[B3LYP-D4/C-PCM with no outer waters] [Cd(C2H4NO2)(H2O)4]+ (solvent: water), octahedral, singlet, ligand bound by 1 amine N and 1 carboxyl O; ligand, in any protonation state: glycinate: r(Cd–O_carboxyl) = 2.298 Å, bond length d(Cd–N) to the amine donor = 2.303 Å, distance from Cd to the nearest coordinated water oxygen = 2.342 Å, longest Cd–O(aqua) distance = 2.398 Å